Simulation summary

At the r2SCAN meta-GGA level, Gd5Ir2 (C2/c) shows a ⟨V$_{Bader}$⟩(Gd) of 23.3 Å3 and a ⟨V$_{Bader}$⟩(Ir) of 36.3 Å3.

According to r2SCAN meta-GGA, Ge$_{4}$Ni$_{3}$RhY$_{2}$ (P$\bar{4}$m2) has a ⟨V$_{Bader}$⟩(Y) of 15.0 Å3, a ⟨V$_{Bader}$⟩(Ni) of 14.5 Å3, a ⟨V$_{Bader}$⟩(Rh) of 19.2 Å3 and a ⟨V$_{Bader}$⟩(Ge) of 17.1 Å3.

According to r2SCAN meta-GGA, Co5PdS8 (F-43m) has a ⟨V$_{Bader}$⟩(Co) of 9.8 Å3, a ⟨V$_{Bader}$⟩(Pd) of 18.8 Å3 and a ⟨V$_{Bader}$⟩(S) of 18.2 Å3.

At the r2SCAN meta-GGA level, Ga$_{3}$NiRh$_{4}$ (R$\bar{3}$m) shows a ⟨V$_{Bader}$⟩(Ni) of 10.5 Å3, a ⟨V$_{Bader}$⟩(Rh) of 15.9 Å3 and a ⟨V$_{Bader}$⟩(Ga) of 10.6 Å3.

According to r2SCAN+rVV10, Cl$_{6}$H$_{2}$Pu (C2/c) has a ⟨V$_{Bader}$⟩(Pu) of 18.2 Å3, a ⟨V$_{Bader}$⟩(H) of 4.7 Å3 and a ⟨V$_{Bader}$⟩(Cl) of 32.6 Å3.

At the r2SCAN meta-GGA level, Ba$_{2}$H$_{5}$Rh (I4mm) shows a ⟨V$_{Bader}$⟩(Ba) of 27.9 Å3, a ⟨V$_{Bader}$⟩(Rh) of 23.7 Å3 and a ⟨V$_{Bader}$⟩(H) of 10.0 Å3.

At the r2SCAN meta-GGA level, C$_{2}$GaSbTi$_{4}$ (P$\bar{6}$m2) shows a ⟨V$_{Bader}$⟩(Ti) of 9.7 Å3, a ⟨V$_{Bader}$⟩(Ga) of 22.8 Å3, a ⟨V$_{Bader}$⟩(C) of 13.7 Å3 and a ⟨V$_{Bader}$⟩(Sb) of 25.1 Å3.

According to r2SCAN meta-GGA, Sr2InAlO5 (Cmc21) has a ⟨V$_{Bader}$⟩(Sr) of 16.1 Å3, a ⟨V$_{Bader}$⟩(In) of 12.1 Å3, a ⟨V$_{Bader}$⟩(Al) of 3.7 Å3 and a ⟨V$_{Bader}$⟩(O) of 15.2 Å3.

According to r2SCAN+U, FeMn$_{23}$O$_{32}$ (P$\bar{1}$) has a ⟨V$_{Bader}$⟩(Mn) of 9.4 Å3, a ⟨V$_{Bader}$⟩(Fe) of 7.7 Å3 and a ⟨V$_{Bader}$⟩(O) of 12.8 Å3.

According to r2SCAN+rVV10, Y2BiGaS6 (P21/m) has a ⟨V$_{Bader}$⟩(Y) of 14.2 Å3, a ⟨V$_{Bader}$⟩(Bi) of 23.0 Å3, a ⟨V$_{Bader}$⟩(Ga) of 13.2 Å3 and a ⟨V$_{Bader}$⟩(S) of 30.7 Å3.

According to r2SCAN+rVV10, Ag$_{2}$AsCuSe$_{4}$ (I$\bar{4}$) has a ⟨V$_{Bader}$⟩(Ag) of 22.9 Å3, a ⟨V$_{Bader}$⟩(Cu) of 14.8 Å3, a ⟨V$_{Bader}$⟩(As) of 18.9 Å3 and a ⟨V$_{Bader}$⟩(Se) of 27.9 Å3.

According to r2SCAN+rVV10, C$_{11}$H$_{13}$NO (P2$_{1}$) has a ⟨V$_{Bader}$⟩(C) of 9.9 Å3, a ⟨V$_{Bader}$⟩(H) of 6.0 Å3, a ⟨V$_{Bader}$⟩(O) of 16.8 Å3 and a ⟨V$_{Bader}$⟩(N) of 16.1 Å3.